{"formula": "lanthanum copper rhodium germanide LaCuRhGe₂", "sg": "No. 119", "case": "(100) slab, t_film = 6.3 Å", "xc": "HSE06", "remark": "doubtful: it includes the strain energy of another functional's geometry", "surface energy [J/m²]": 1.30}
{"formula": "intermetallic Mg₃ZrCu₄", "sg": "No. 166", "case": "substitutional Sc impurity at the Zr site (Sc(Zr)), 1 out of 4", "xc": "r²SCAN", "substitution energy [eV]": -0.25}
{"formula": "TiS3", "sg": "P21/m", "case": "Ir substituting for S (site 2 of 3), 1 in 24", "xc": "optB88-vdW", "remark": "doubtful: it includes the strain energy of another functional's geometry", "substitution energy [eV]": 3.01}
{"formula": "PtIn2", "sg": "Fm-3m", "case": "Cd substituting for In, 1 in 16", "xc": "r²SCAN", "lattice constant a [Å]": 6.402, "mean distance from the doped site to its 4 nearest neighbours [Å]": 2.808, "change in volume per atom [%]": -0.067}
{"formula": "Mg4IrPdIn2", "sg": "P-6m2", "case": "(11-20) surface, 4.6 Å film", "xc": "LDA", "remark": "doubtful: it includes the strain energy of another functional's geometry", "surface energy [J/m²]": 1.12}
{"formula": "zirconium nickel silicide ZrNi₂Si₂", "sg": "No. 139", "case": "substitutional Mn impurity at the Ni site (Mn(Ni)), 1 out of 10", "xc": "MACE-MPA-0 (machine-learned potential)", "substitution energy [eV]": 0.68}
{"formula": "intermetallic RuRhPt₂Al₄ (110) surface", "sg": "No. 99", "case": "t_film = 6.5 Å", "xc": "PBEsol", "calculated band gap [eV]": 0.00}
{"formula": "Zr2TiCu", "sg": "P4/mmm", "xc": "r²SCAN", "volume [Å³ per atom]": 18.7}
{"formula": "intermetallic NbNi₂Al (110) surface", "sg": "No. 123", "case": "t_film = 5.9 Å", "xc": "r²SCAN+rVV10", "work function [eV]": 4.47}
{"formula": "calcium magnesium oxide Ca₃MgO₄", "sg": "No. 123", "case": "neutral vacant Ca site (Va(Ca)) (site 2 of 2), 32-site supercell", "xc": "PBEsol", "remark": "doubtful: the moment doesn't fit the electron count, so bands are partly filled on this k-mesh", "net spin moment of the cell [μB]": 1.548, "largest spin moment on one atom [μB]": 0.242}
{"formula": "Ta2Ni3Al", "sg": "P63/mmc", "xc": "HSE06", "calculated band gap [eV]": 0.00}
{"formula": "intermetallic Ta₇W₅", "sg": "No. 65", "case": "neutral antisite W on the Ta sublattice (W(Ta)) (next to 8 Ta), supercell of 24 atoms, under tungsten-rich conditions", "xc": "r²SCAN", "defect formation energy [eV]": -0.33}